DFT results

[r2SCAN meta-GGA] CaY2Al2 (P4/mbm, No. 127): reflectivity for light of wavelength 450 nm = 39 %, reflectivity for light of wavelength 550 nm = 54 %, reflectivity for light of wavelength 633 nm = 60 %, reflectivity for light of wavelength 650 nm = 61 %
[r2SCAN+U+rVV10] cesium manganese tribromide (R-3m, No. 166): Mn–Br nearest-neighbor distance = 2.67 Å, Cs–Br nearest-neighbor distance = 3.80 Å
[r2SCAN+rVV10] Ba2LaGaTe5 (P-1, No. 2): mean Bader atomic volume of barium = 29.0 Å³, mean Bader atomic volume of lanthanum = 23.6 Å³, mean Bader atomic volume of gallium = 16.9 Å³, mean Bader atomic volume of tellurium = 46.3 Å³
[r2SCAN meta-GGA] AgScSnSeS2 (Cmcm, No. 63): energy separation between the two highest valence bands = 0.06 eV